First-principles data

formula; symmetry; method; remark; m_h* (harmonic average over directions) [m_e]
In2Al3Ga5N10; Pm; PBEsol; doubtful; 0.498